DFT results

crystal	system	theory	remark	Zn 2p3/2 binding energy (referenced to the vacuum level of the adsorbate-free surface, calibrated to one measured line) [eV]
amorphous InGaZnO$_{4}$ bearing 6.9 OH groups per square nanometer	surface Zn atom (bonded to 3 O, and to Cl of the adsorbate; 0.8 Å below the adsorbate-free surface's top heavy atom) beside intact adsorbed AlMe2Cl, surface coverage 0.86 nm⁻²	PBEsol ΔSCF on r2SCAN+rVV10 geometries	its lab check passed, but had no case like this; one small patch, and a learned potential made the glass; the surface is metastable, as it has a lower form; its calibration, in a metal, may not carry over; a bond of the surface opens	1026.41